We ran r2SCAN+rVV10 on platinum incorporated on the gold sublattice (Pt_Au) (site 3 of 3) in ZnAu5Pd2 in No. 55 (site fraction 1/20) (remark: doubtful: it includes the strain energy of another functional's geometry) and found that its substitution energy is 0.17 eV.
We ran GGA-PBEsol on silicon incorporated on the arsenic sublattice (Si_As) in chalcopyrite cadmium germanium arsenide (site fraction 1/16) and found that its substitution energy is 1.11 eV.
We ran GGA-PBEsol on zinc incorporated on the gold sublattice (Zn_Au) in AuPd4Ba2Ge3 in No. 115 (site fraction 1/4) and found that its substitution energy is -0.42 eV.
We ran HSE06 on tin incorporated on the calcium sublattice (Sn_Ca) in K2NiF4-type C2S in No. 139 (site fraction 1/10) (remark: doubtful: it includes the strain energy of another functional's geometry) and found that its substitution energy is 5.64 eV.
We ran optB86b-vdW on antimony incorporated on the copper sublattice (Sb_Cu) in copper(I) nitride in No. 221 (site fraction 1/24) (remark: doubtful: it includes the strain energy of another functional's geometry) and found that its substitution energy is 1.34 eV.
We ran r2SCAN+rVV10 on lead incorporated on the calcium sublattice (Pb_Ca) (site 2 of 2) in calcium orthovanadate in No. 12 (site fraction 1/12) (remark: doubtful: the cell isn't fully relaxed) and found that its substitution energy is 4.53 eV.
When Sb substituting for P in Y4PSe2S in P2/m (1 in 4) is calculated with r²SCAN, the substitution energy is 1.86 eV.
We ran LDA on bromine incorporated on the tellurium sublattice (Br_Te) (next to 2 Cd and 2 Zn) in Zn2Cd3SeTe4 in No. 22 (site fraction 1/12) (remark: doubtful: it includes the strain energy of another functional's geometry) and found that its substitution energy is 0.33 eV.
We ran PBEsol+SOC on cadmium incorporated on the indium sublattice (Cd_In) (site 1 of 3) in BiIn7Au4 in No. 215 (site fraction 1/14) and found that its substitution energy is 0.03 eV.
We ran r²SCAN on arsenic incorporated on the aluminum sublattice (As_Al) in yttrium orthoaluminate in No. 62 (site fraction 1/8) and found that its substitution energy is 7.95 eV.
When zinc incorporated on the copper sublattice (Zn_Cu) in L10 CuAu in No. 123 (site fraction 1/16) is calculated with GGA-PBEsol, the substitution energy is -0.38 eV.
When Fe substituting for Si in Ru2Si in Pnma (1 in 8) is calculated with LDA (remark: doubtful: it includes the strain energy of another functional's geometry), the substitution energy is 1.44 eV.
When chlorine incorporated on the oxygen sublattice (Cl_O) (site 4 of 5) in Na2H4NiSe2O10 in No. 2 (site fraction 1/20) is calculated with GGA-PBEsol, the substitution energy is 1.57 eV.
When tungsten incorporated on the niobium sublattice (W_Nb) (next to 2 Hf, 10 Nb and 2 Ti) in Nb6TiHf in No. 65 (site fraction 1/24) is calculated with PET-OMat-S (machine-learned potential), the substitution energy is 0.04 eV.
We ran r2SCAN+D3(BJ) on antimony incorporated on the tin sublattice (Sb_Sn) in SnHfS4 in No. 12 (site fraction 1/6) and found that its substitution energy is 0.79 eV.
When Li substituting for Au (next to 5 Au, 4 Ca and 1 Sc) in CaScAu4 in P4/mmm (1 in 16) is calculated with PET-OMat-S (machine-learned potential), the substitution energy is 0.39 eV.
When barium incorporated on the potassium sublattice (Ba_K) in Be2KBO3F2 in No. 155 (site fraction 1/4) is calculated with PET-MAD-S 1.6 (machine-learned potential), the substitution energy is -1.26 eV.
When Tl substituting for In (11-fold site) in Pt2In3 in P-3m1 (1 in 18) is calculated with r²SCAN, the substitution energy is 1.03 eV.
When zinc incorporated on the cobalt sublattice (Zn_Co) (11-fold site) in Co5MnGe3 in No. 193 (site fraction 1/20) is calculated with GGA-PBEsol (remark: not the ground state), the substitution energy is 0.85 eV.
We ran GGA-PBEsol on nickel incorporated on the copper sublattice (Ni_Cu) in InCuAu in No. 107 (site fraction 1/9) and found that its substitution energy is -0.04 eV.
We ran GGA-PBEsol on iron incorporated on the niobium sublattice (Fe_Nb) in niobium tetratelluride in No. 15 (site fraction 1/6) and found that its substitution energy is 2.56 eV.
We ran HSE06 on tantalum incorporated on the scandium sublattice (Ta_Sc) in thortveitite (scandium disilicate) in No. 12 (site fraction 1/6) (remark: doubtful: it includes the strain energy of another functional's geometry) and found that its substitution energy is 5.51 eV.
When antimony incorporated on the germanium sublattice (Sb_Ge) (6-fold site) in BaGe7P12 in No. 148 (site fraction 1/14) is calculated with r²SCAN, the substitution energy is 0.74 eV.
We ran GGA-PBEsol on copper incorporated on the silver sublattice (Cu_Ag) in 2H-silver aluminum oxide (site fraction 1/8) and found that its substitution energy is -0.19 eV.